formula	space group	case	functional	remark	substitutional energy [eV]
orthorhombic B2Ir2Sr	Fddd	B-site Ga (GaB), on 1 of 12 sublattice sites	PBEsol	-	1.0
Al4PAsSb2	P3m1	In substituting for Al (next to 1 As and 3 Sb), 1 in 36	HSE06	doubtful: it includes the strain energy of another functional's geometry	0.6
SrCaAl4O8	Imm2	F substituting for O (site 1 of 3), 1 in 24	r2SCAN+D3(BJ)	-	2.7
Mn2Ga3	P4/m	Pb substituting for Ga (next to 8 Ga and 4 Mn), 1 in 18	r2SCAN	-	1.9
rhombohedral ordered In0.8Ga0.2N	R3m	N-site Sb (SbN) (site 5 of 5), on 1 of 15 sublattice sites	PBEsol	-	3.6
Cs2AuBi	Cmcm	Sb substituting for Bi, 1 in 8	LDA	doubtful: it includes the strain energy of another functional's geometry	-0.3
triclinic Pt2S3Se5V2	P1	vanadium-site Sb (Sb_V) (next to 3 S and 3 Se), on 1 of 4 sublattice sites	HSE06	doubtful: it includes the strain energy of another functional's geometry	2.3
tetragonal AgCuHgS4Sn	I-4	Sn-site Bi (BiSn), on 1 of 4 sublattice sites	r2SCAN	-	1.3
monoclinic As2Se3	C2/m	As-site Ir (IrAs) (3-fold site), on 1 of 12 sublattice sites	MACE-MPA-0 (machine-learned potential)	doubtful: it includes the strain energy of another functional's geometry	0.3
rhombohedral Ca3MoO6	R-3	Mo-site Ta (TaMo) (site 2 of 2), on 1 of 4 sublattice sites	vdW-DF2	doubtful: it includes the strain energy of another functional's geometry	-1.8
trigonal C4Hf3N2Zr3	P-3m1	N-site S (SN), on 1 of 6 sublattice sites	PBEsol	-	1.5
Sc2Ir3Ga	P-3m1	Sn substituting for Ga, 1 in 6	OFR2	doubtful: it includes the strain energy of another functional's geometry	0.7
hexagonal Pb3SZr5	P63/mcm	S-site B (BS), on 1 of 4 sublattice sites	PBEsol	-	2.0
rhombohedral O6Ta3W	R3	Ta-site vanadium (site 3 of 3), on 1 of 12 sublattice sites	HSE06	doubtful	-3.9
hexagonal La5OSi3	P63/mcm	O-site B (BO), on 1 of 4 sublattice sites	r2SCAN	-	6.9
tetragonal Pd3Rh	I4/mmm	Pd-site Pt (PtPd) (site 1 of 2), on 1 of 24 sublattice sites	r2SCAN	doubtful	-0.2